Calculated properties

4H-SiC [P63mc], Mg on Si's site next to P on C's site, 4H polytype, charge +2, spin 3/2, on the quasi-cubic site of C and the quasi-cubic site of Si, about C3v symmetry, nucleus: P with 3 Si at 2.17 Å and 1 Mg at 2.39 Å, part of the defect, 3.18 Å from the atom with the most spin by DD-PBE0 on HSE06 geometries -> Voronoi spin population of the atom 0.216 electrons
monoclinic hafnium(IV) oxide, W-on-Hf substitution paired with a Ba-on-Hf substitution, charge -2, spin 1, about C1 symmetry, nucleus: Hf with 7 O at 2.05 to 2.25 Å, 3.46 Å from the atom with the most spin by DD-PBE0 on HSE06 geometries -> Voronoi spin population of the atom 0.004 electrons
c-elemental silicon, interstitial Cl paired with substitutional Se, charge 0, spin 1/2, about Cs symmetry, nucleus: Si with 4 Si at 2.35 to 2.37 Å, 5.82 Å from the atom with the most spin, mean of 2 alike by DD-PBE0 on HSE06 geometries (remark: probably depends on the cell's size; sensitive to the k-mesh) -> Voronoi spin population of the atom 0.007 electrons
beta-Si3N4 [P63/m], Hf on Si's site next to O on N's site, charge 0, spin 1/2, on the N site with 3 Si at a mean 1.73 Å, about Cs symmetry, nucleus: Si with 4 N at 1.66 to 1.76 Å, 3.05 Å from the atom with the most spin, mean of 2 alike by DD-PBE0 on HSE06 geometries (remark: this charge is never the stable one) -> Voronoi spin population of the atom 0.014 electrons
zinc-blende Si0.5Ge0.5 [F-43m], missing Si atom paired with a Sn-on-Ge substitution, an ordered alloy, charge +1, spin 1/2, about Cs symmetry, nucleus: Ge with 3 Si at 2.40 to 2.43 Å, with the most spin by DD-PBE0 on HSE06 geometries (remark: sensitive to the k-mesh) -> Voronoi spin population of the atom 0.243 electrons
3C-gallium monophosphide, Ga-on-P antisite, charge 0, spin 1, about C3v symmetry, nucleus: Ga with 4 Ga at 2.35 to 2.50 Å, part of the defect and with the most spin by DD-PBE0 on HSE06 geometries (remark: the ground state is unsure) -> Voronoi spin population of the atom 0.511 electrons
monoclinic zirconium(IV) oxide [P2_1/c], Nb-on-Zr substitution paired with a La-on-Zr substitution, charge -1, spin 1/2, about C1 symmetry, nucleus: Zr with 7 O at 2.06 to 2.27 Å, 3.4 Å from the atom with the most spin by r2SCAN on HSE06 geometries -> Voronoi spin population of the atom 0.011 electrons
alpha-gallium mononitride, missing Ga atom paired with a Be-on-Ga substitution, charge -2, spin 1, about C1 symmetry, nucleus: Ga with 4 N at 1.92 to 1.97 Å, 1.92 Å from the atom with the most spin by HSE06 hybrid DFT -> Voronoi spin population of the atom -0.004 electrons, integrated s spin density inside the atomic PAW sphere -0.007 electrons, p-projected spin magnetization within the atom's PAW sphere -0.012 electrons, atomic d spin population ρd (PAW sphere) 0.009 electrons
HfSiO4 [I41/amd], Cu on Hf's site, charge -2, spin 1/2, about C2v symmetry, nucleus: O with 1 Si at 1.61 Å, 1 Cu at 2.11 Å and 1 Hf at 2.17 Å, 2.11 Å from the atom with the most spin, mean of 2 alike by r2SCAN on HSE06 geometries -> Voronoi spin population of the atom 0.037 electrons
zinc-blende indium monophosphide [F-43m], Fe-on-In substitution, charge -1, spin 2, about D2d symmetry, nucleus: P with 4 In at 2.56 to 2.57 Å, 6.42 Å from the atom with the most spin, mean of 8 alike by DD-PBE0 on HSE06 geometries -> Voronoi spin population of the atom 0.007 electrons
diamond-cubic germanium [Fd-3m], substitutional S paired with substitutional In, at the measured lattice, charge 0, spin 1/2, about C3v symmetry, nucleus: Ge with 3 Ge at 2.45 Å and 1 S at 2.47 Å, with the most spin, mean of 3 alike by HSE06 hybrid DFT (remark: the cell is far too small for this state; sensitive to the k-mesh) -> Voronoi spin population of the atom 0.128 electrons, integrated s spin density inside the atomic PAW sphere 0.016 electrons, p-projected spin magnetization within the atom's PAW sphere 0.058 electrons
α-quartz silicon(IV) oxide [P3_221], Cd-on-Si substitution, charge +1, spin 3/2, about C1 symmetry, nucleus: Si with 4 O at 1.59 to 1.67 Å, 4.01 Å from the atom with the most spin by DD-PBE0 on HSE06 geometries (remark: a lower, rearranged state exists) -> Voronoi spin population of the atom -0.003 electrons
indium gallium zinc oxide [P2/m], Ir-on-Ga substitution, Ga and Zn ordered in rows, charge 0, spin 1, about Cs symmetry, nucleus: Ir with 5 O at 2.02 to 2.10 Å, part of the defect and with the most spin by DD-PBE0 on HSE06 geometries -> Voronoi spin population of the atom 1.442 electrons
HfZrO4 [Pc], Al on Zr's site next to W on Hf's site, polar orthorhombic phase, Hf and Zr in alternate (001) planes, charge -2, spin 3/2, about C1 symmetry, nucleus: Hf with 7 O at 2.05 to 2.23 Å, 3.44 Å from the atom with the most spin by HSE06 hybrid DFT -> Voronoi spin population of the atom 0.007 electrons, atomic d spin population ρd (PAW sphere) 0.006 electrons
hexagonal lanthanum sesquioxide [P-3m1], Ge-on-La substitution paired with a F-on-O substitution, charge -1, spin 1/2, on the O site with 4 La at a mean 2.39 Å, about C1 symmetry, nucleus: Ge with 2 O at 1.93 to 1.99 Å and 1 La at 3.24 Å, part of the defect and with the most spin by r2SCAN on HSE06 geometries (remark: this charge is never the stable one) -> Voronoi spin population of the atom 0.479 electrons
BN [F-43m], Cr on B's site, charge +1, spin 1, about Td symmetry, nucleus: Cr with 4 N at 1.77 Å, part of the defect and with the most spin by PBEsol on HSE06 geometries -> Voronoi spin population of the atom 1.838 electrons
cubic yttrium sesquioxide [Ia-3], Cl-on-O substitution, charge 0, spin 1/2, about C1 symmetry, nucleus: Y with 6 O at 2.27 to 2.34 Å, 3.62 Å from the atom with the most spin by r2SCAN on HSE06 geometries -> Voronoi spin population of the atom 0.108 electrons
corundum (aluminum(III) oxide), F-on-O substitution paired with a F-on-O substitution, charge +1, spin 1/2, about C2 symmetry, nucleus: F with 2 Al at 1.80 to 1.86 Å, part of the defect, 2.38 Å from the atom with the most spin, mean of 2 alike by PBEsol on HSE06 geometries (remark: this charge is never the stable one) -> Voronoi spin population of the atom 0.120 electrons
sinoite (disilicon dinitride oxide), vanadium-on-Si substitution, charge -1, spin 1, about C1 symmetry, nucleus: Si with 1 O at 1.64 Å and 3 N at 1.67 to 1.74 Å, 3.2 Å from the atom with the most spin by r2SCAN on HSE06 geometries -> Voronoi spin population of the atom 0.010 electrons
zinc-blende GaAs [F-43m], O on As's site next to Sn on Ga's site, charge +1, spin 1/2, about C3v symmetry, nucleus: Ga with 4 As at 2.44 to 2.47 Å, 4.15 Å from the atom with the most spin, mean of 3 alike by r2SCAN on HSE06 geometries (remark: this charge is never the stable one) -> Voronoi spin population of the atom 0.021 electrons
rutile TiO2 [P42/mnm], Ru on Ti's site, charge -1, spin 1/2, about D2h symmetry, nucleus: Ru with 6 O at 2.00 to 2.05 Å, part of the defect and with the most spin by DD-PBE0 on HSE06 geometries -> Voronoi spin population of the atom 0.798 electrons
antiferrodistortive strontium titanium trioxide, Mn-on-Ti substitution, charge -1, spin 2, about C1 symmetry, nucleus: Ti with 6 O at 1.80 to 2.05 Å, 3.89 Å from the atom with the most spin by DD-PBE0 on HSE06 geometries (remark: some of the distortion may be the host's own) -> Voronoi spin population of the atom 0.027 electrons
MgO [Fm-3m], B on Mg's site next to Ti on Mg's site, charge -1, spin 1, about Cs symmetry, nucleus: B with 1 O at 1.35 Å, 1 Ti at 2.17 Å and 2 Mg at 2.51 Å, part of the defect, 2.17 Å from the atom with the most spin by r2SCAN on HSE06 geometries -> Voronoi spin population of the atom 0.436 electrons
cassiterite (tin(IV) oxide), Zn-on-Sn substitution paired with a Nb-on-Sn substitution, charge +1, spin 1, about C1 symmetry, nucleus: Nb with 6 O at 1.83 to 2.10 Å, part of the defect, 4.89 Å from the atom with the most spin by r2SCAN on HSE06 geometries -> Voronoi spin population of the atom -0.003 electrons
zircon (ZrSiO4), missing Zr atom paired with a F-on-O substitution, charge 0, spin 1/2, about C1 symmetry, nucleus: Si with 4 O at 1.60 to 1.69 Å, 1.69 Å from the atom with the most spin by PBEsol on HSE06 geometries (remark: this charge is never the stable one) -> Voronoi spin population of the atom -0.006 electrons